{"compound": "hydrogen interstitial in melt-quenched amorphous InGaZnO4 (270 K/ps)", "system": "Fermi level at the conduction band edge, relative to ½H2", "method": "HSE06", "remark": "a learned potential made the glass; not checked against measurements", "sample-to-sample standard deviation of the lowest-energy-site formation energy, charge state +1 [eV]": 0.16, "σ(E_f) across samples (lowest-energy site, q = -1, only the hydride for q = -1) [eV]": 0.19}